First-principles data

Compound; Case; Method; Remark; O 1s XPS binding energy shift (initial-state approximation) referenced to the mean of all O sites in the defect-free film [eV]; O 1s BE shift (initial state only, same atom, defective minus pristine) [eV]
amorphous InGaZnO4 of low density (4.75 g/cm³); "O atom (bonded to 2 Ga and 1 Zn; 3.94 Å from the defect) at an O vacancy (charge 0; the missing O was bonded to 3 In; nearest metals In at 1.7 Å, In at 1.9 Å, In at 2.0 Å, Zn at 3.1 Å and Zn at 3.4 Å)"; r2SCAN; "not checked against measurements; a learned potential made the glass; with the core hole its sign may differ"; -0.08; 0.03